DFT results

compound	symmetry	method	calculated band gap [eV]
Pb3Sn2Se2Te3	No. 12	PBEsol	0.00
Ba2NiF6 (barium nickel fluoride)	No. 164	MN15	7.75